Simulation summary

harmonic transition-state theory on RPBE//rev-vdW-DF2 gives CH3C(O)CC(CH3)O* + O* → CH3C(O)CC(CH2)O* + OH* on Mo(110) a log10 of the forward rate constant in site⁻¹ s⁻¹ at 200 °C and unit coverages of -4.4, a log10 of the forward rate constant in site⁻¹ s⁻¹ at 300 °C and unit coverages of -1.6, a log10 of the forward rate constant in site⁻¹ s⁻¹ at 400 °C and unit coverages of 0.4 and a log10 of the reverse reaction rate per site in s⁻¹ at unit coverages and 300 °C of 8.5.
B3LYP-D4/C-PCM predicts that the transition state in the aqueous cleavage of the Sc-O bond of Sc(OH)F(H2O)-OSc(OH)2(H2O) (a cluster model of Sc2O3) by water (3 further explicit waters, in pure water, hydrolysis; at this point: Sc-O breaks) has an interatomic distance r(Sc-O) for the bond to the departing group of 3.140 Å and a magnitude of the unstable-mode frequency of 98 cm^-1.